Computed values

Al substituting for Cu at the metastable form of the coincidence interface of Al-terminated θ-CuAl2(001) with Ta-terminated WC-type TaN(0001), substituting on the most compressed Cu site, one antisite atom per 1.08 nm², matched at 3:15 surface cells, rotated by 15°, TaN strained by 0.1% and -3.7% by r2SCAN (remark: not checked against measurements; an idealized interface, with no sites tried inside the TaN; the clean interface may be only metastable; the antisite atom relaxes over 1 Å off that site) -> ΔE_seg from a substitutional site in bulk CuAl2 (negative = attractive) 0.00 eV
the reaction SiF3CH3* → SiF2CH3* + F* on Si-terminated hexagonal MoSi2(10-11) by rev-vdW-DF2 (remark: not checked against measurements) -> energy of reaction with all species adsorbed separately 0.07 eV